Formula; Case; Functional; Remark; ⁷⁵As isotropic hfcc [MHz]; ⁷⁵As anisotropic HFCC (A∥ − A_iso)/2 [MHz]
cubic GaAs; As–Te defect pair (AsGa–TeAs), charge 0, spin 1/2, about C3v symmetry, nucleus: As with 4 Ga at 2.45 to 2.46 Å, 6.15 Å from the atom with the most spin, mean of 6 alike; r2SCAN on HSE06 geometries; "the isotropic part lacks core polarization; in a test radical the isotropic part was over 25% off the all-electron value"; 45.9; 1.10